Calculated properties

Compound & Symmetry & Case & Theory & Remark & Result \\
\hline
CdHg$_3$STe$_3$ & Amm2, orthorhombic & +1.6% biaxial (001) strain at constant perpendicular cell length & PET-OMAD-S (machine-learned potential) & - & energy relative to the unstrained cell 4.380 meV/atom; mean in-plane stress, positive in tension 1.332 GPa \\
MnCuZn$_6$ & P4/mmm, tetragonal & (001) plane strained biaxially by +1% & r2SCAN+rVV10 & doubtful & energy relative to the unstrained cell 0.701 meV/atom \\
Sr$_2$CrNbO$_6$ & C2/m, monoclinic & uniaxial strain ∥ [010]: +3%, transverse dimensions constant & PET-OMat-S+D3(BJ) (machine-learned potential) & not the ground state & energy relative to the unstrained cell 9.460 meV/atom; uniaxial stress, positive in tension 7.873 GPa \\
In$_5$GaP$_4$Sb$_2$ & C222, orthorhombic & +0.5% strain applied along the [010] axis & r²SCAN & - & energy relative to the unstrained cell 0.120 meV/atom; uniaxial stress, positive in tension 0.279 GPa \\
ordered Mg$_{0.5}$Zn$_{0.5}$O & Cmmm, orthorhombic & (001) plane strained biaxially by +0.5% & r²SCAN & - & energy relative to the unstrained cell 0.233 meV/atom; mean in-plane stress, positive in tension 0.723 GPa \\
pyroxene-type BiGaO$_3$ & - & -2.4% strain applied along the [001] axis & r2SCAN+D4 & - & energy relative to the unstrained cell 1.816 meV/atom; uniaxial stress, positive in tension -1.753 GPa \\
TaAs & I4$_1$md, tetragonal & under +4.5% shear between [001] and [110] & r²SCAN & - & energy relative to the unstrained cell 9.873 meV/atom; shear stress 4.196 GPa \\
SiS$_2$ & Pna2$_1$, orthorhombic & (001) plane strained biaxially by -0.75% & r²SCAN & - & energy relative to the unstrained cell 0.597 meV/atom; mean in-plane stress, positive in tension -0.588 GPa \\
SrO$_2$ & Cmcm, orthorhombic & uniaxial strain ∥ [100]: -3%, transverse dimensions constant & r²SCAN & - & energy relative to the unstrained cell 3.152 meV/atom; uniaxial stress, positive in tension -1.964 GPa \\
PbSn$_2$ZnS$_4$ & Cm, monoclinic & (100) plane strained biaxially by -3% & r2SCAN+SOC & - & energy relative to the unstrained cell 7.299 meV/atom; mean in-plane stress, positive in tension -1.541 GPa \\
GaBNSb & P3m1, trigonal & +3.6% biaxial (0001) strain at constant perpendicular cell length & PET-OMat-S (machine-learned potential) & - & energy relative to the unstrained cell 27.80 meV/atom; mean in-plane stress, positive in tension 7.255 GPa \\
Sn2PtSe6 & P-31m & +1.5% biaxial strain in the (0001) plane, other dimensions held & LDA & - & energy relative to the unstrained cell 5.087 meV/atom; mean in-plane stress, positive in tension 2.252 GPa \\
Ti3TaNb2W3Al3 & Imm2 & +1% biaxial strain in the (001) plane & r²SCAN & - & energy relative to the unstrained cell 1.847 meV/atom; mean in-plane stress, positive in tension 1.848 GPa \\
BeCdSe$_2$ & P-4m2, tetragonal & (001) plane strained biaxially by +0.5% & r²SCAN & - & energy relative to the unstrained cell 0.202 meV/atom; mean in-plane stress, positive in tension 0.393 GPa \\
MgZnSn$_2$As$_4$ & I-4, tetragonal & +2% biaxial (100) strain at constant perpendicular cell length & r2SCAN+D3(BJ)-ATM & - & energy relative to the unstrained cell 8.263 meV/atom; mean in-plane stress, positive in tension 2.426 GPa \\
Ba$_3$SrTa$_2$O$_9$ & P-3m1, trigonal & (0001) plane strained biaxially by +2% & r²SCAN & - & energy relative to the unstrained cell 7.482 meV/atom; mean in-plane stress, positive in tension 3.852 GPa \\
CuCd$_2$InSe$_4$ & Cm, monoclinic & (010) plane strained biaxially by -1% & r²SCAN & - & energy relative to the unstrained cell 1.317 meV/atom; mean in-plane stress, positive in tension -0.791 GPa \\
pyrite-type PbO$_2$ & - & under +1.5% shear between [110] and [001] & r2SCAN+rVV10+SOC & - & energy relative to the unstrained cell 0.684 meV/atom; shear stress 1.151 GPa \\
K$_2$BaSrI$_6$ & R3, rhombohedral & (0001) plane strained biaxially by -0.5% & PBEsol & - & energy relative to the unstrained cell 0.117 meV/atom; mean in-plane stress, positive in tension -0.077 GPa \\
PbTiO3 & P21/m & -3% biaxial strain in the (100) plane & r2SCAN-L & - & energy relative to the unstrained cell 7.692 meV/atom; mean in-plane stress, positive in tension -2.216 GPa \\
wurtzite CdS & - & -2.25% strain applied along the [1-100] axis & PBEsol & - & energy relative to the unstrained cell 2.030 meV/atom; uniaxial stress, positive in tension -1.091 GPa \\
cinnabar (HgS) & - & (11-20) plane strained biaxially by +0.8% & LDA & - & energy relative to the unstrained cell 0.590 meV/atom; mean in-plane stress, positive in tension 0.522 GPa \\
cubic perovskite CsHgF3 & Pm-3m & -2.4% biaxial strain in the (111) plane & r²SCAN & - & energy relative to the unstrained cell 5.060 meV/atom; mean in-plane stress, positive in tension -1.577 GPa \\
Rb$_2$HfIBr$_5$ & I4mm, tetragonal & under +2.25% shear between [110] and [001] & vdW-DF3-opt1 & - & energy relative to the unstrained cell 0.588 meV/atom; shear stress 0.250 GPa \\
InAl3N2As2 & P3m1 & +3.6% shear strain between [1-100] and [11-20] & MACE-MPA-0 (machine-learned potential) & - & energy relative to the unstrained cell 1.685 meV/atom; shear stress 0.844 GPa \\
alpha-ZnP2 & P43212 & +3% biaxial strain in the (001) plane, other dimensions held & PBEsol & - & energy relative to the unstrained cell 18.28 meV/atom; mean in-plane stress, positive in tension 4.740 GPa \\
RbHS & P2$_1$/m, monoclinic & (010) plane strained biaxially by -1.5% & PBEsol & - & energy relative to the unstrained cell 0.778 meV/atom; mean in-plane stress, positive in tension -0.325 GPa \\
MgZnHgO$_3$ & P2/m, monoclinic & -2% strain applied along the [001] axis & PBEsol & - & energy relative to the unstrained cell 1.337 meV/atom; uniaxial stress, positive in tension -1.783 GPa \\
In$_2$MnZnF$_6$ & Fm-3m, cubic & +2% biaxial (110) strain at constant perpendicular cell length & MACE-MPA-0 (machine-learned potential) & - & energy relative to the unstrained cell 5.618 meV/atom; mean in-plane stress, positive in tension 2.732 GPa \\
β-SrCN$_2$ & R-3m, rhombohedral & under +5.4% shear between [11-20] and [0001] & PBEsol & - & energy relative to the unstrained cell 0.916 meV/atom; shear stress 0.349 GPa \\
Ca2Co3Au & R-3m & -2% biaxial strain in the (10-10) plane & CHGNet 0.3.0 (machine-learned potential) & - & energy relative to the unstrained cell 5.258 meV/atom; mean in-plane stress, positive in tension -2.453 GPa \\
TaMo$_5$ & P2/m, monoclinic & uniaxial strain ∥ [100]: +2%, transverse dimensions constant & EAM (force field) & - & energy relative to the unstrained cell 7.871 meV/atom; uniaxial stress, positive in tension 7.775 GPa \\